Computed values

[WC] GaAlBAs₃ (Pm), Si at the As position (site 6 of 6), 1 in 24 (remark: doubtful: it includes the strain energy of another functional's geometry): substitution energy = 0.77 eV
[r2SCAN] Co₆Cu (C2/m), Ga at the Co position (next to 10 Co and 2 Cu), 1 in 30: substitution energy = -0.17 eV
[HSE06] GaAl₄As₂Sb₃ (I4̄m2), Cd at the Ga position, 1 in 5: substitution energy = 1.02 eV
[SevenNet-0 (machine-learned potential)] SrPt3 (C2/m), Au substituting for Pt (site 2 of 3), 1 in 27: substitution energy = 0.07 eV
[PBEsol] Ni4CuIn (F-43m), Zn substituting for Ni, 1 in 16 (remark: not the ground state; doubtful): substitution energy = -0.18 eV
[MACE-MPA-0 (machine-learned potential)] Fe5Si3 (P63/mcm), Cu substituting for Fe (8-fold site), 1 in 20: substitution energy = 0.86 eV
[PET-OMat-S (machine-learned potential)] B1 AlN, Ge at the N position, 1 in 27: substitution energy = 10.94 eV
[PBEsol] Nb₃Ir (Pm3̄n), Ge at the Nb position, 1 in 24: substitution energy = 0.15 eV
[MACE-MPA-0+D3(BJ) (machine-learned potential)] In₅GaN₆ (R3), O at the N position (site 4 of 4), 1 in 12: substitution energy = -2.46 eV
[r2SCAN+D4] Bi2O2Se (I4/mmm), Zn substituting for Bi, 1 in 10: substitution energy = 0.94 eV
[LDA] Li₂MnBr₄ (Cmmm), Zn at the Li position, 1 in 8 (remark: doubtful: it includes the strain energy of another functional's geometry): substitution energy = 3.74 eV
[r2SCAN] Ir₃Ni (P4/mmm), Pt at the Ni position, 1 in 8: substitution energy = 0.31 eV
[MACE-MPA-0 (machine-learned potential)] TiNb₃C₂N₂ (I4/mmm), Mo at the Nb position (next to 2 C and 4 N), 1 in 12: substitution energy = 1.20 eV
[optB88-vdW] ScNbAs (P4/nmm), Ti substituting for Sc, 1 in 8 (remark: doubtful: it includes the strain energy of another functional's geometry): substitution energy = 0.72 eV
[r2SCAN+rVV10] MnFe₉CoPt (P4mm), Ag at the Fe position (site 2 of 6), 1 in 18 (remark: doubtful: it includes the strain energy of another functional's geometry): substitution energy = 1.58 eV
[r2SCAN+rVV10] HfCo₆Ge₄Si₂ (P312), Zn at the Ge position (site 1 of 3), 1 in 12: substitution energy = 0.43 eV
[PET-OMat-S (machine-learned potential)] CaMg₅Sc₄ (P4/mmm), La at the Sc position (next to 8 Mg and 6 Sc), 1 in 16: substitution energy = 0.08 eV
[PET-MAD-S 1.6 (machine-learned potential)] In6AlP3As4 (Cm), Si substituting for As (site 4 of 4), 1 in 12: substitution energy = 1.27 eV
[PBEsol] NaH₃N₂C₂O₃ (P2₁/m), As at the O position (site 1 of 3), 1 in 12: substitution energy = 4.16 eV
[SevenNet-l3i5 (machine-learned potential)] chalcopyrite AgAlTe₂, Rh at the Al position, 1 in 8: substitution energy = 1.73 eV
[r2SCAN+SOC] Ti₂Rh (I4/mmm), Lu at the Rh position, 1 in 9: substitution energy = 3.89 eV
[optB86b-vdW] Ta₃Sn (Pm3̄n), Cd at the Sn position, 1 in 8 (remark: doubtful: it includes the strain energy of another functional's geometry): substitution energy = 1.52 eV
[r2SCAN] AuAgSn₄ (C2/m), Ga at the Sn position, 1 in 16: substitution energy = -0.09 eV
[HSE06] β-HgB₄O₇, Al at the B position (site 2 of 2), 1 in 16 (remark: doubtful: it includes the strain energy of another functional's geometry): substitution energy = -0.56 eV